Computed values

[PW91] rhombohedral indium gallium oxide InGaO3 (#148), uniaxial strain ∥ [0001]: +1.6%: theoretical Eg (direct) = 1.910 eV; vs experiment: unstrained InGaO3 (β-Ga2O3 type, C2/m): band gap = 3.3 eV (approximate)
[SevenNet-l3i5 (machine-learned potential)] trigonal Mo3RuCN3 (#156) (remark: without LO-TO splitting): highest optical phonon frequency at Γ = 700 cm⁻¹
[LDA+SOC] 1T-PtSe2 (P-3m1), -4.5% biaxial strain in the (0001) plane, other dimensions held: average DOS within approximately ±0.2 eV of the Fermi level = 0.277 states/eV per atom
[vdW-DF-cx+U] FeAs2 (Pnnm): bulk elastic modulus = 139 GPa